{"formula": "bare (100)-oriented germanium surface with asymmetric dimers in a primitive (2×2) pattern", "case": "surface Ge atom (bonded to 3 Ge, and to Cl of the adsorbate; 0.6 Å below the adsorbate-free surface's top heavy atom) beside intact adsorbed AlCl3, surface coverage 0.78 nm⁻²", "xc": "r2SCAN ΔSCF on r2SCAN+rVV10 geometries", "remark": "its lab check passed, but had no case like this; a 3p hole stands in for the 3d one", "Ge 3d5/2 core ionization energy (relative to the vacuum level of the surface with no adsorbate, calibrated using one experimental peak) [eV]": 34.19, "Ge 3d5/2 binding energy shift relative to the substrate peak [eV]": 0.39, "initial-state term of ΔE_B(Ge 3d5/2) relative to the substrate line [eV]": 0.30, "final-state term of ΔE_B(Ge 3d5/2) relative to the substrate peak [eV]": 0.09}